Simulation summary

Calculations on neutral antisite Sb on the As sublattice in trigonal In₃AsSb₂ in P3m1 (24-atom cell) with DFT (PBEsol) yield an average outward relaxation of the first-neighbor shell around the defect of 0.120 Å and a displacement d_max of the most displaced host atom of 0.165 Å.